{"compound": "GaAlO3", "space_group": "R3c", "method": "DFT (PBEsol)", "harmonic mean of the directional hole effective masses [m_e]": 1.490}
{"compound": "ordered Hf0.5Ti0.5O2", "space_group": "I41md", "system": "at 15 GPa", "method": "DFT-LDA", "harmonic mean of the directional hole effective masses [m_e]": 1.874}
{"compound": "B4N3P", "space_group": "Cm", "system": "-0.75% biaxial strain in the (001) plane", "method": "GFN1-xTB (tight binding)", "harmonic mean of the directional hole effective masses [m_e]": 0.540, "ΔE vs. the undeformed cell [meV atom⁻¹]": 1.758, "average in-plane normal stress (+ tensile, − compressive) [GPa]": -5.082}
{"compound": "ordered GaTe0.5Se0.25S0.25", "space_group": "Pm", "method": "DFT-LDA", "harmonic mean of the directional hole effective masses [m_e]": 0.794}